PBEsol gives Mg2Si2PSbAs2 in C2 a volume of 24.0 Å³/atom. LDA predicts that monoclinic MnCd<sub>2</sub>I<sub>5</sub>Cl in Cm, No. 8 (-1.5% uniaxial strain parallel to [100]) has a largest spin moment on one atom of 4.496 μB, an energy relative to the unstrained cell of 0.950 meV/atom and a uniaxial stress, positive in tension of -0.667 GPa. r²SCAN predicts that trigonal ordered In<sub>0.25</sub>Ga<sub>0.75</sub>P<sub>0.75</sub>Sb<sub>0.25</sub> in P3m1, No. 156 (under an applied pressure of 2 GPa) has a change in volume of -2.660 %. HSE06 predicts that Rb4SeTe in R-3m (-1.2% biaxial strain in the (11-20) plane) has a volume of 47.3 Å³/atom.